First-principles data

| compound | space group | functional | result |
|---|---|---|---|
| OsOI$_{2}$ | No. 71 | r2SCAN+rVV10 | average volume per atom 25 Å3/atom |
| CaSr$_{3}$Zn$_{2}$ | No. 99 | DFT (LDA) | electronic DOS in a window of about ±0.2 eV centered on the Fermi energy 0.736 states/eV per atom |